With PET-MAD-S 1.6 (machine-learned potential), we obtain for RuGe$_2$ [I4/mcm] a Voigt–Reuss–Hill shear modulus of 63.08 GPa, a Hill Young's modulus E$_H$ of 163.3 GPa, an elastic stiffness coefficient c$_{11}$ of 212.9 GPa, an elastic stiffness coefficient c$_{12}$ of 81.04 GPa, an elastic stiffness coefficient c$_{13}$ of 90.05 GPa and an elastic stiffness coefficient c$_{33}$ of 249.1 GPa. Calculations on ZnSiSbP [I2$_1$2$_1$2$_1$] with MACE-MPA-0 (machine-learned potential) yield a Voigt–Reuss–Hill shear modulus of 25.39 GPa, a Hill Young's modulus E$_H$ of 67.42 GPa, a Hill-averaged Poisson ratio of 0.328, a polycrystalline P-wave velocity of 4.773 km s⁻¹, an aggregate shear-wave velocity V$_S$ of 2.416 km s⁻¹ and a θ$_D$ from the mean sound velocity of 281.5 K. Calculations on MnFe$_3$Pt [I4mm] with PET-OMat-S (machine-learned potential) yield a Voigt–Reuss–Hill shear modulus of 56.28 GPa, a Hill Young's modulus E$_H$ of 146.9 GPa, an elastic stiffness coefficient c$_{11}$ of 161.3 GPa, an elastic stiffness coefficient c$_{12}$ of 91.73 GPa, an elastic stiffness coefficient c$_{13}$ of 115.4 GPa and an elastic stiffness coefficient c$_{33}$ of 168.1 GPa. With PET-OMat-S (machine-learned potential), we obtain for MoCo$_5$ [Cmmm] a Voigt–Reuss–Hill shear modulus of 105.7 GPa, a Hill Young's modulus E$_H$ of 264.9 GPa, a Hill-averaged Poisson ratio of 0.253, a polycrystalline P-wave velocity of 5.785 km s⁻¹, an aggregate shear-wave velocity V$_S$ of 3.326 km s⁻¹ and a θ$_D$ from the mean sound velocity of 489.9 K. With PET-OMat-S (machine-learned potential), we obtain for Sn$_3$Ge$_7$Si$_2$ [Cm] a Voigt–Reuss–Hill shear modulus of 33.88 GPa, a Hill Young's modulus E$_H$ of 83.49 GPa, a Hill-averaged Poisson ratio of 0.232, a theoretical Vickers hardness (H$_v$, empirical model) of 5.116 GPa, a polycrystalline P-wave velocity of 4.465 km s⁻¹ and an aggregate shear-wave velocity V$_S$ of 2.638 km s⁻¹. With SevenNet-0 (machine-learned potential), we obtain for HfCuGa [Pnma] a Voigt–Reuss–Hill shear modulus of 30.86 GPa, a Hill Young's modulus E$_H$ of 85.89 GPa, a Hill-averaged Poisson ratio of 0.392, a polycrystalline P-wave velocity of 4.033 km s⁻¹, an aggregate shear-wave velocity V$_S$ of 1.702 km s⁻¹ and a θ$_D$ from the mean sound velocity of 226.4 K. With SevenNet-l3i5 (machine-learned potential), we obtain for Hf$_6$NiAs$_2$ [P-62m] a Voigt–Reuss–Hill shear modulus of 36.64 GPa, a Hill Young's modulus E$_H$ of 100.0 GPa, an elastic stiffness coefficient c$_{11}$ of 172.9 GPa, an elastic stiffness coefficient c$_{12}$ of 113.4 GPa, an elastic stiffness coefficient c$_{13}$ of 99.28 GPa and an elastic stiffness coefficient c$_{33}$ of 149.1 GPa. With PET-OMat-S (machine-learned potential), we obtain for TaWV$_2$GeSi [Pm] a Voigt–Reuss–Hill shear modulus of 68.65 GPa, a Hill Young's modulus E$_H$ of 184.7 GPa, a Hill-averaged Poisson ratio of 0.345, a polycrystalline P-wave velocity of 5.203 km s⁻¹, an aggregate shear-wave velocity V$_S$ of 2.531 km s⁻¹ and a θ$_D$ from the mean sound velocity of 346.0 K. With MACE-MPA-0 (machine-learned potential), we obtain for ScTlS2 [R-3m] a Voigt–Reuss–Hill shear modulus of 26.57 GPa, a Hill Young's modulus E$_H$ of 66.93 GPa, an elastic stiffness coefficient c$_{11}$ of 89.08 GPa, an elastic stiffness coefficient c$_{12}$ of 26.28 GPa, an elastic stiffness coefficient c$_{13}$ of 26.89 GPa and an elastic stiffness coefficient c$_{33}$ of 79.94 GPa. Calculations on In$_6$AlP$_5$Sb$_2$ [R3m] with MACE-MPA-0+D3(BJ) (machine-learned potential) yield a Voigt–Reuss–Hill shear modulus of 21.91 GPa, a Hill Young's modulus E$_H$ of 58.81 GPa, an elastic stiffness coefficient c$_{11}$ of 97.09 GPa, an elastic stiffness coefficient c$_{12}$ of 46.27 GPa, an elastic stiffness coefficient c$_{13}$ of 41.75 GPa and an elastic stiffness coefficient c$_{33}$ of 104.4 GPa. Calculations on Rb2SiSb2 [Ibam] with SevenNet-0+D3(BJ) (machine-learned potential) yield a Voigt–Reuss–Hill shear modulus of 6.35 GPa, a Hill Young's modulus E$_H$ of 16.27 GPa, a Hill-averaged Poisson ratio of 0.281, a polycrystalline P-wave velocity of 2.323 km s⁻¹, an aggregate shear-wave velocity V$_S$ of 1.282 km s⁻¹ and a θ$_D$ from the mean sound velocity of 126.5 K. Calculations on Cr5Ir [P4/mmm] with MACE-MPA-0 (machine-learned potential) yield a Voigt–Reuss–Hill shear modulus of 103.6 GPa, a Hill Young's modulus E$_H$ of 265.5 GPa, an elastic stiffness coefficient c$_{11}$ of 351.7 GPa, an elastic stiffness coefficient c$_{12}$ of 88.37 GPa, an elastic stiffness coefficient c$_{13}$ of 163.5 GPa and an elastic stiffness coefficient c$_{33}$ of 282.6 GPa. Calculations on TiNb2Cu [P4mm] with PET-OMat-S (machine-learned potential) yield a Voigt–Reuss–Hill shear modulus of 41.50 GPa, a Hill Young's modulus E$_H$ of 113.2 GPa, an elastic stiffness coefficient c$_{11}$ of 199.2 GPa, an elastic stiffness coefficient c$_{12}$ of 134.2 GPa, an elastic stiffness coefficient c$_{13}$ of 99.03 GPa and an elastic stiffness coefficient c$_{33}$ of 191.1 GPa. With DFT (PBEsol), we obtain for AuRhS$_2$ [P2/c] (on the lattice of AuCoS2) a Voigt–Reuss–Hill shear modulus of 29.32 GPa, a Hill Young's modulus E$_H$ of 83.68 GPa, a Hill-averaged Poisson ratio of 0.427, a polycrystalline P-wave velocity of 4.944 km s⁻¹, an aggregate shear-wave velocity V$_S$ of 1.762 km s⁻¹ and a θ$_D$ from the mean sound velocity of 236.5 K. With DFT (PBEsol), we obtain for MgAgGaSe$_3$ [Cm] a Voigt–Reuss–Hill shear modulus of 14.92 GPa, a Hill Young's modulus E$_H$ of 41.06 GPa, a Hill-averaged Poisson ratio of 0.376, a polycrystalline P-wave velocity of 3.933 km s⁻¹ and an aggregate shear-wave velocity V$_S$ of 1.756 km s⁻¹. Calculations on Mg$_3$Y$_4$Co$_2$ [P2/m] with SevenNet-0 (machine-learned potential) yield a Voigt–Reuss–Hill shear modulus of 16.66 GPa, a Hill Young's modulus E$_H$ of 44.91 GPa, a Hill-averaged Poisson ratio of 0.348, a polycrystalline P-wave velocity of 4.125 km s⁻¹, an aggregate shear-wave velocity V$_S$ of 1.990 km s⁻¹ and a θ$_D$ from the mean sound velocity of 231.0 K.